With GGA-PBEsol, we obtain for hexagonal diamond silicon (remark: doubtful: the gap is so narrow that the bands may be inverted) a hole mass (harmonic mean over directions) of 0.263 m_e. Experimentally, Si (phase not stated) has a hole mass of 0.16 m_e (lowest hole mass).
With GLLB-SC, we obtain for ordered Sn0.5Si0.5O2 [I-4, No. 82] (-1.2% uniaxial strain along [001]) (remark: doubtful) a hole mass (harmonic mean over directions) of 4.778 m_e.
With rev-vdW-DF2, we obtain for B1 quicklime (-0.8% uniaxial strain along [111]) a hole mass (harmonic mean over directions) of 0.832 m_e, an energy relative to the unstrained cell of 0.523 meV/atom and a uniaxial stress, positive in tension of -1.490 GPa.
Calculations on Cs4ICl3 [Im-3m] with GGA-PBE yield a hole mass (harmonic mean over directions) of 0.949 m_e, a shear modulus (Hill average) of 8.88 GPa, a Young's modulus (Hill average) of 22.93 GPa, an energy of mixing from CsCl and CsI in the Pm-3m structure of 43.04 meV/atom, a Poisson's ratio (Hill average) of 0.291 and a longitudinal speed of sound in a polycrystal of 2.713 km/s.
With LDA, we obtain for B3 aluminum antimonide a hole mass (harmonic mean over directions) of 0.168 m_e. Experimentally, it has a hole mass of 0.4 m_e (zincblende, 300 K).
With r²SCAN+rVV10, we obtain for cubic rubidium sulphide (at 6 GPa) (remark: doubtful) a hole mass (harmonic mean over directions) of 2.017 m_e.
With WC, we obtain for KO3Br [R3m, No. 160] a hole mass (harmonic mean over directions) of 1.584 m_e.
Calculations on Ca3NSb [Pm-3m, No. 221] (-1% biaxial strain in the (111) plane) with GGA-PBE yield a hole mass (harmonic mean over directions) of 0.145 m_e.